{"compound": "Y4S3O4", "space_group": "Amm2", "method": "WC", "remark": "doubtful: it includes the strain energy of another functional's geometry", "formation energy [eV per atom]": -3.2}
{"compound": "Ag2HgGeS3Te", "space_group": "Cm", "method": "WC", "remark": "doubtful: it includes the strain energy of another functional's geometry", "formation energy [eV per atom]": -0.1}